Calculated properties

## Ti₂BiKO₆ (I4mm)
r²SCAN results
formation energy per atom: -2.66 eV atom⁻¹

## OsO3 (Pm-3m)
r²SCAN results
formation energy per atom: -1.05 eV atom⁻¹

## KB₃S₅ (C2)
r²SCAN results
formation energy per atom: -0.71 eV atom⁻¹

## Ir₂SnBaO₆ (R-3)
HSE06 results
formation energy per atom: -1.46 eV atom⁻¹

## Ti4NbC3N2 (R-3m)
r²SCAN results
formation energy per atom: -1.33 eV atom⁻¹

## Ca2SnGeTe4 (Pm)
r²SCAN+rVV10 results
formation energy per atom: -1.02 eV atom⁻¹

## KB₄N₄ (P-6m2)
r²SCAN+rVV10 results
formation energy per atom: -1.20 eV atom⁻¹

## HfBaTl₂Te₄ (I-42m)
HSEsol results
formation energy per atom: -0.91 eV atom⁻¹